{"compound": "orthorhombic Cl8FeNa5", "space_group": "Cmmm, orthorhombic", "method": "r²SCAN+U+rVV10", "net spin moment [μ_B/atom]": 0.00}
{"compound": "triclinic GeK2O2", "space_group": "P-1, triclinic", "method": "r²SCAN shifted to the HSE06 gap", "principal refractive index at 589 nm (53° from b)": 1.84, "refractive index for 589 nm light polarised at an angle of 49° to the a-axis": 1.86, "principal refractive index at 589 nm (38° from b)": 1.93}
{"compound": "HfCoGe2", "space_group": "P4/nmm", "method": "r2SCAN meta-GGA", "number of electrons in occupied 5d states per Hf atom": 3.1, "normalized first moment of the occupied Hf 5d projected density of states about EF [eV]": -2.94, "number of electrons in occupied 3d states per Co atom": 7.9, "normalized first moment of the occupied Co 3d projected density of states about EF [eV]": -2.09, "number of electrons in occupied 4s states per Ge atom": 1.4, "normalized first moment of the occupied Ge 4s projected density of states about EF [eV]": -9.05}
{"compound": "orthorhombic Ag2Ba3Sn9", "space_group": "Immm, orthorhombic", "method": "r2SCAN meta-GGA", "Sn–Sn nearest-neighbor distance [Å]": 2.93, "nearest-neighbour Ag–Sn distance [Å]": 2.95, "nearest-neighbour Ba–Sn distance [Å]": 3.47}